Computed values

Formula & Symmetry & Case & Theory & Remark & Result \\
\hline
InAl7N8 & Cm & Co on In's site, an ordered alloy & DD-RSH-CAM & this method missed its lab check on levels & spectral width of the emission at T = 300 K (e⁻ capture, initial q = 0) 0.62 eV \\
the reaction COOH* → CO2* + H* on Mo(321) & - & - & RPBE//rev-vdW-DF2 & - & activation energy (E$_{a}$) relative to the adsorbed reactant state 0.83 eV \\
Sn-substituted SiGe (F-43m, Ge-site dopant fraction 6.25%, dopant concentration 1.5×10²¹ cm⁻³) & - & neutral dopants arranged periodically in an ordered alloy, fixed undoped r2SCAN cell, without spin-orbit interaction & DFT (r2SCAN) & not checked against measurements & undoped-host L-valley offset E$_{L}$ − E$_{c}$ 0.421 eV; doping-induced shift of the L valley relative to the conduction band edge 0.051 eV \\
4H-silicon carbide & - & $\mathrm{H_{i}}$–$\mathrm{Sc_{Si}}$ pair, 4H polytype, charge -2, Cs symmetry, local vibrational mode: the highest of 3, mainly a stretch of Sc-H & DFT (r2SCAN) & - & fractional contribution of the defect's hydrogen atom to the kinetic energy of the mode 0.98; polar angle θ of the displacement relative to c (defect H) 67 deg \\
low-density a-InGaZnO$_{4}$ model with ρ = 5.24 g·cm⁻³ & - & O atom (neighbours Zn at 1.95 Å (which has 4 O), Zn at 1.96 Å (3 O), Zn at 2.05 Å (3 O), In at 2.13 Å (5 O); 3.35 Å from the defect) at an O vacancy (charge 0; the missing O was bonded to 1 In and 2 Zn; nearest metals Zn at 1.6 Å, In at 1.8 Å, Zn at 2.1 Å, Zn at 3.8 Å and In at 4.0 Å) & HSE06 on r2SCAN geometries & such values missed their lab check; a learned potential made the glass & C_Q(¹⁷O) -1.53 MHz; quadrupolar asymmetry parameter η$_{Q}$ 0.45 \\
reaction of adsorbed IrCl3 with adsorbed SiH3 to form adsorbed IrCl2 and SiH3Cl on Ir(111) & - & - & rev-vdW-DF2 & this method puts whole depositions too far uphill; a bond is so stretched that an adsorbate may be little more than its pieces & ΔE$_{r}$ (each adsorbed species calculated separately) 0.59 eV \\
beta-silicon nitride & - & $\mathrm{Ta_{i}}$, charge 0, spin 1/2, about S6 symmetry, nucleus: Si with 4 N at 1.73 to 1.75 Å, 3.48 Å from the atom with the most spin, mean of 6 alike & hybrid DFT (HSE06) & - & net spin within the atom's Voronoi cell 0.003 electrons \\
ion-pair process e⁻ + ZnCl$_{2}$(CO) → [ZnCl$_{2}$]⁻ + [CO]⁺ + e⁻ (gas phase) & - & - & ωB97M-V//ωB97X-D3(BJ) & not checked against measurements & thermochemical onset at 0 K 13.26 eV \\
amorphous In-Ga-Zn-O (In:Ga:Zn = 1:2:1) & - & O atom (bonded to 2 Ga and 2 Zn; 3.03 Å from the defect) at an O vacancy (charge +2; the missing O was bonded to 1 In, 2 Ga and 1 Zn; nearest metals Ga at 2.4 Å, Zn at 2.5 Å, In at 2.5 Å, Ga at 2.8 Å and Ga at 3.6 Å) & DFT (r2SCAN) & not checked against measurements; a learned potential made the glass; without the cell's charged background, about 0.2 eV higher per unit of positive charge; with the core hole its sign may differ & initial-state chemical shift of the O 1s binding energy from its mean in the defect-free film 0.16 eV; initial-state O 1s core-level binding energy shift relative to the same atom in the defect-free structure 0.15 eV \\
the (31-44) twin boundary in WC-type MoP & - & - & DFT (r2SCAN) & not checked against measurements & work of separation 2.64 J/m² \\
single N_Al defect in the first atomic layer of RuAl(110) (Al/Ru termination) & - & N moves off-site on relaxation & r2SCAN+rVV10 on rescaled rev-vdW-DF2 geometries & the same calculation in rev-vdW-DF2 missed its lab check on pure metals; the slab may have a lower magnetic state; metastable, as the impurity lies lower away from the site & N-on-Al defect formation energy E$_{f}$ (chemical potentials: gas-phase NH$_{3}$ − 3/2 H$_{2}$ for N, elemental solid for Al) 3.44 eV; E$_{segr}$ from a like site at 4.2 Å depth to this site (negative if exothermic) -1.39 eV \\
adsorbate-free Si(001)-(2x1) & - & band of the Si-H stretch of SiH bonded to three Si (one mode per cell) at the reacting site after the step SiH4(g) → SiH3* + H* (at neighbouring atoms of two dimers in one row (bare Si and bare Ge)), computational cell 2.4 nm² in area & DFT-PBEsol & not checked against measurements; the product may have lower forms & per-cell infrared absorption intensity for light polarized normal to the surface 9.3 km/mol \\
8-formula-unit anatase TiO$_{2}$ cell containing 2 substitutional Y_Ti and 2 interstitial H_i & - & minimum-energy configuration among those examined, symmetry P1, at zero applied stress, ideal anatase axes ordered a ≤ b & DFT (LDA) & the same calculation in r2SCAN+rVV10 missed its lab check; the anatase cell is partly reconstructed & frequency of the soft mode polarized along a 116 1/cm; wavenumber of the soft transverse optical phonon polarised along b 37 1/cm; frequency of the c-polarised soft phonon 224 1/cm; relative weight of the soft mode in the phonon part of the permittivity (E ∥ a) 0.17; soft-mode share of the b-axis lattice permittivity 0.22; ratio of the soft-mode dielectric strength to the ionic permittivity along c 0.12 \\
the aqueous cleavage of the Si-N bond of Si(OH)2-NH in the ring Si(OH)2NH(SiH2NH)2 (a cluster model of silicon nitride) by water & - & 3 further explicit waters, in pure water, direct path with no adduct & ωB97M-V/C-PCM//B3LYP-D4 & this method missed its lab check; the change with temperature is unreliable; ωB97M-V's Si-N barriers are far below those from measured etch rates & log₁₀(k$_{TST}$/s⁻¹) per bond (pure H₂O, 80 °C) -3.5; log₁₀(k$_{TST}$/s⁻¹) per bond (pure H₂O, 160 °C) -2.1 \\
Sb-doped monoclinic ZrO$_{2}$ (P21/c) with Sb on 18.8% of cation sites and charge-compensating vacancies on 4.69% of O sites & - & cell and ions relaxed to zero stress, single Zr$_{26}$Sb$_{6}$O$_{61}$ SQS cell & DFT (LDA) & not checked against measurements & ⟨ε$_{∞}$⟩ 5.66 \\
180° ferroelectric domain wall lying in the (11$\bar{2}$0) plane of wurtzite GaN & - & armchair IDB, +4% biaxial strain in the c-plane & DFT (r2SCAN) & not checked against measurements & wall energy 291.2 mJ/m²; Peierls energy barrier for one-step translation of the whole domain wall 242.5 mJ/m²; change in polarization across the domain wall 240.2 μC/cm2 \\
α-quartz silica & P3$_{2}$21, #154 & $\mathrm{F_{O}}$–$\mathrm{Al_{Si}}$ pair, charge +1, spin 1/2, about C1 symmetry, nucleus: Si with 4 O at 1.59 to 1.65 Å, 1.65 Å from the atom with the most spin & hybrid DFT (HSE06) & HSE06, which gave the structure, may spread the hole too far & net spin within the atom's Voronoi cell -0.011 electrons; s-projected spin magnetization within the atom's PAW sphere -0.003 electrons; p-orbital spin population in the atom's PAW sphere -0.007 electrons; integrated d spin density inside the atomic PAW sphere -0.004 electrons \\
decomposition of *SiClN(CH$_{3}$)$_{2}$ to *N(CH$_{3}$)$_{2}$ and *SiCl over ScSi(010) terminated by both Sc and Si (lattice constants c < a < b) & - & - & harmonic transition-state theory on optB88-vdW//rev-vdW-DF2 & the same calculation in rev-vdW-DF2 missed its lab check on barriers; a bond is so stretched that an adsorbate may be little more than its pieces; a reactant or product has no intact minimum; further bonds break past the saddle & common logarithm of the rate constant of the back reaction in s⁻¹ per site, at 300 °C and unit coverages -0.8 \\
gaseous BF3(AsH3) & - & - & PBE0-D3(BJ) & - & distance from the central B to the ligand F atom 1.315 Å; distance from the central B to the ligand As atom 3.145 Å; IAO atomic charge at the B centre 1.02 e; q(B) of the central atom from Bader analysis 2.48 e \\
AlN (aluminum nitride) & P6$_{3}$mc, #186 & threading edge dislocation (TED), Burgers vector 1/3⟨11-20⟩, line along [0001], glide plane (1-100), core structure: open 10 ring, dipole array with cores 18 Å apart & DFT (r2SCAN) & not checked against measurements & dislocation line energy (core + elastic) 2.814 eV/Å; prelogarithmic energy factor 0.867 eV/Å; dislocation excess volume per unit length 4.0 Å³/Å \\
the reaction BBB* → B2* + B* on Ru(0001) & - & - & optB88-vdW//rev-vdW-DF2 & the same calculation in rev-vdW-DF2 missed its lab check & activation energy (E$_{a}$) relative to the adsorbed reactant state 0.81 eV \\
gas-phase reaction GeEt4 + H2S → GeEt3(SH) + C2H6 & - & - & transition-state theory on PBE0-D3(BJ) & not checked against measurements; the barrier from the reactants' complex may be much higher & lg(k′/s⁻¹) at 200 °C and 100 Pa coreactant partial pressure, pseudo-first-order -17.1; lg(k′/s⁻¹) at 300 °C and 100 Pa coreactant partial pressure, pseudo-first-order -13.6; lg(k′/s⁻¹) at 400 °C and 100 Pa coreactant partial pressure, pseudo-first-order -11.1 \\
gaseous RuI & - & name: ruthenium monoiodide & ωB97M-V//ωB97X-D3(BJ) & not checked against measurements & vertical ionization energy 8.00 eV; adiabatic ionisation energy 7.99 eV; EA_ad 1.45 eV \\
monoclinic hafnium oxide & - & $\mathrm{Fe_{Hf}}$, charge -1, spin 5/2, about C1 symmetry, nucleus: O with 3 Hf at 2.11 to 2.19 Å and 1 Fe at 2.30 Å, 2.3 Å from the atom with the most spin & hybrid DFT (HSE06) & - & isotropic ¹⁷O hyperfine constant A$_{iso}$ -6.73 MHz; anisotropic ¹⁷O hyperfine coupling constant b (A∥ = a + 2b) -1.88 MHz; quadrupolar coupling constant χ of oxygen-17 -1.07 MHz; electric field gradient asymmetry parameter 0.43; net spin within the atom's Voronoi cell 0.046 electrons; s-projected spin magnetization within the atom's PAW sphere 0.004 electrons \\